Simulation summary

* silicon carbide (SiC) (P6$_{3}$mc), diffusion of interstitial S, 4H, 2+ charge state, unpaired electrons: 2: r²SCAN (remark: The search reached its limit of time before it had tried every likely hop, so a lower path is likelier than usual; In r2SCAN, with 0 unpaired electrons, a form that isn't compact lies up to 1.0 eV below the one that the barrier counts from; In r2SCAN, in the spin of this record, a form with the displaced host atom further from the guest, or the host further rearranged, lies up to 0.4 eV below the lowest compact form; If the spin changes on the way, to 0 unpaired electrons, the barrier in r2SCAN could be as low as 2.37 eV; If the spin changes on the way, to 0 unpaired electrons, the barrier in HSE06 could be as low as 2.30 eV) ΔE$_{m}$ for migration in the (0 0 1) plane 2.81 eV
* Si (Fd-3m), Se migration by the vacancy mechanism, diamond-cubic, on Si's site, paired with a vacancy of Si, charge 0, unpaired electrons: 2: r²SCAN (remark: If the spin changes on the way, to 0 unpaired electrons, the barrier in r2SCAN could be as low as 2.00 eV; If the spin changes on the way, to 0 unpaired electrons, the barrier in HSE06 could be as low as 2.01 eV) ΔE$_{m}$ for 3D migration 2.13 eV, maximum saddle-point energy of jumps in which the solute moves 1.08 eV
* germania (GeO$_{2}$) (P3$_{1}$21), diffusion of interstitial Mg, α-quartz, 2+ charge state: r²SCAN migration barrier along [0 0 1] 0.14 eV, upper bound on the 3D migration barrier 1.58 eV
* ZrO2, Ta migration by the interstitial mechanism, monoclinic, charge +2, unpaired electrons: 1: HSE06 (remark: this method missed its lab check) migration barrier along [1 0 1] 2.61 eV
* CsErS2 (P63/mmc), Cs migration by the vacancy mechanism, charge: 1, path: the easiest: r²SCAN+rVV10 on a learned potential's paths activation barrier for hopping 0.53 eV
* InGaAs$_{2}$ (P$\bar{4}$m2), diffusion of As-site Se via As vacancies, ordered zinc-blende, 2+ charge state: HSE06 (remark: The guest and the vacancy have formal charges of one sign, so they may repel, and be kept together only by the definition) ΔE$_{m}$ for migration in the (0 0 1) plane 2.54 eV
* aluminum arsenide (AlAs), diffusion of interstitial Br, zinc-blende, 1+ charge state: RPA+ on r²SCAN's orbitals (remark: not checked against measurements) ΔE$_{m}$ for three-dimensional migration 1.22 eV
* indium(III) oxide (In$_{2}$O$_{3}$) (Ia$\bar{3}$), diffusion of interstitial As, bixbyite, 3+ charge state: HSE06 ΔE$_{m}$ for 3D migration 1.62 eV
* BN (P63/mmc), W migration by the interstitial mechanism, hexagonal, charge +2, unpaired electrons: 2: r²SCAN ΔE$_{m}$ for migration in the (0 0 1) plane 1.83 eV
* GaAs, Sc migration by the vacancy mechanism, zinc-blende, on Ga's site, paired with a vacancy of Ga, charge -3: r²SCAN (remark: this method missed its lab check) ΔE$_{m}$ for three-dimensional migration 2.04 eV
* molybdenum disulphide (MoS$_{2}$), diffusion of S-site N via S vacancies, bulk 2H, 1- charge state, unpaired electrons: 2: RPA+ on HSE06's orbitals (remark: The program warned of gap_may_close, lost_moment and saved_state_not_lowest; this method missed its lab check) ΔE$_{m}$ for migration in the (0 0 1) plane 2.50 eV
* Al2O3 (C2/m), Cr migration by the interstitial mechanism, θ-phase, charge +3, unpaired electrons: 3: HSE06 (remark: r2SCAN's barrier changed by +0.47 eV from the smaller supercell to the larger, so it may not be converged in the cell's size; In r2SCAN a form with the displaced host atom further from the guest, or the host further rearranged, lies up to 0.2 eV below the lowest compact form) migration barrier along [0 1 0] 1.67 eV
* hawleyite (cadmium sulphide), diffusion of interstitial Cd, ion charge: 2, path: the easiest: r²SCAN on a learned potential's paths activation barrier for hopping 0.60 eV
* Mg$_{7}$NiO$_{8}$ (P4/mmm), V$_\text{Mg}$ migration, ion charge: 2, path: the easiest: HSE06 on a learned potential's paths activation barrier for hopping 2.11 eV
* Mg$_{3}$Ti$_{9}$O$_{20}$ (P1), V$_\text{Mg}$ migration, ion charge: 2, path: the easiest: r²SCAN+U on a learned potential's paths activation barrier for hopping 1.30 eV
* CaF2, Al migration by the interstitial mechanism, fluorite-type, charge +3: r²SCAN (remark: 2 of the search's elastic bands or relaxations gave no result, which could hide a lower path; this method missed its lab check) ΔE$_{m}$ for three-dimensional migration 1.90 eV
* disilicon dinitride oxide (Si$_{2}$N$_{2}$O) (Cmc2$_{1}$), diffusion of interstitial Ag, orthorhombic, neutral charge state, unpaired electrons: 1: r²SCAN migration barrier along [0 0 1] 0.48 eV
* rhodium metal (Rh) (Fm$\bar{3}$m), diffusion of Rh-site Co via Rh vacancies, fcc: r²SCAN ΔE$_{m}$ for 3D migration 1.57 eV, maximum saddle-point energy of jumps in which the solute moves 1.07 eV, diffusivity activation energy E$_{A}$ 3.43 eV, vacancy formation energy (VFE) 1.81 eV, solute–vacancy binding energy E$_{b}$ (E$_{b}$ > 0 for attraction) -0.06 eV
* carbon (C) (Fd$\bar{3}$m), diffusion of interstitial Zr, diamond-cubic, neutral charge state: r²SCAN (remark: r2SCAN's barrier changed by +0.37 eV from the smaller supercell to the larger, so it may not be converged in the cell's size) ΔE$_{m}$ for 3D migration 3.29 eV
* magnesia (MgO) (Fm$\bar{3}$m), diffusion of interstitial Au, rock-salt, 1- charge state: HSE06 ΔE$_{m}$ for 3D migration 0.94 eV
* yttrium trifluoride (YF$_{3}$) (Pnma), diffusion of interstitial Ti, orthorhombic, 2+ charge state, unpaired electrons: 2: HSE06 migration barrier along [0 1 0] 1.34 eV
* SnO, Fe migration by the interstitial mechanism, tetragonal, charge +1, unpaired electrons: 3: RPA+ on HSE06's orbitals (remark: this method missed its lab check) ΔE$_{m}$ for migration in the (0 0 1) plane 0.45 eV
* lithium tantalate (LiTaO$_{3}$), V$_\text{O}$ migration, rhombohedral, 2+ charge state: RPA+ on r²SCAN's orbitals (remark: not checked against measurements) migration barrier for the second-shortest hop (2.79 Å) 1.29 eV
* silicon nitride (Si$_{3}$N$_{4}$) (P6$_{3}$/m), diffusion of interstitial Ta, β-phase, 2+ charge state, unpaired electrons: 3: HSE06 migration barrier along [0 0 1] 1.83 eV
* indium(III) phosphide (InP) (F$\bar{4}$3m), diffusion of interstitial S, zinc-blende, neutral charge state: r²SCAN ΔE$_{m}$ for 3D migration 0.91 eV
* zinc telluride (ZnTe), diffusion of interstitial P, zinc-blende, 1- charge state: RPA+ on HSE06's orbitals (remark: The final single points moved r2SCAN's barrier by -0.15 eV, so it depends on the k-points, or on which electronic state a run finds; this method missed its lab check) diffusion barrier (at least along [1 0 $\bar{1}$]) 0.54 eV
* gallium(III) oxide (Ga$_{2}$O$_{3}$) (C2/m), diffusion of interstitial Cl, β-phase, 1+ charge state: r²SCAN migration barrier along [0 1 0] 0.29 eV, upper bound on the migration barrier in the (2 0 $\bar{1}$) plane 1.89 eV, upper bound on the 3D migration barrier 2.25 eV
* HfO2, H migration by the interstitial mechanism, polar orthorhombic, charge -1: HSE06 (remark: this method missed its lab check) migration barrier along [1 0 0] 0.82 eV
* LaAlO3 (R-3c), P migration by the interstitial mechanism, rhombohedral, charge +5: HSE06 (remark: r2SCAN's barrier changed by +0.54 eV from the smaller supercell to the larger, so it may not be converged in the cell's size) ΔE$_{m}$ for 3D migration 1.44 eV
* silicon dioxide (SiO$_{2}$) (P3$_{2}$21), diffusion of interstitial Hf, α-quartz, 2+ charge state: r²SCAN (remark: The lowest form's or the saddle's largest moves, in the smaller cell and then in HSE06, add up to over 0.8 Å, so HSE06's value is less sure; At the highest saddle the closed shell isn't the lowest electronic state) migration barrier along [0 0 1] 1.51 eV, upper bound on the 3D migration barrier 2.45 eV
* gallium(III) nitride (GaN) (P6$_{3}$mc), diffusion of interstitial In, wurtzite, 3+ charge state: r²SCAN (remark: In r2SCAN a form with the displaced host atom further from the guest, or the host further rearranged, lies up to 0.3 eV below the lowest compact form) ΔE$_{m}$ for migration in the (0 0 1) plane 1.01 eV, upper bound on the 3D migration barrier 1.47 eV
* boron arsenide (BAs), diffusion of interstitial N, zinc-blende, 1+ charge state: RPA+ on HSE06's orbitals (remark: The program warned of gap_may_close; this method missed its lab check) ΔE$_{m}$ for three-dimensional migration 1.63 eV